Computed values

HSE06 ΔSCF on r2SCAN+rVV10 geometries gives a surface In atom (bonded to 5 O, and to O of the adsorbate; 1.4 Å below the adsorbate-free surface's top heavy atom; one of 2 alike) beside the adsorbed product of the step OH* + MeOH → OMe* + H2O on hydroxylated cubic bixbyite In2O3(111) (3.4 bridging OH/nm²) (θ = 0.56 nm⁻²) (remark: the product may have lower forms) a XPS chemical shift of In 3d5/2 from the substrate component of 0.20 eV.

HSE06 ΔSCF on r2SCAN+rVV10 geometries gives a surface In atom (bonded to 3 P, and to N of the adsorbate; 0.4 Å below the adsorbate-free surface's top heavy atom) beside the adsorbed product of the step Ti(NMe2)4 → Ti(NMe2)3* + NMe2* on clean InP(110) slab (θ = 0.68 nm⁻²) (remark: its lab check passed, but had no case like this; the product may have lower forms) a XPS chemical shift of In 3d5/2 from the substrate component of -0.01 eV.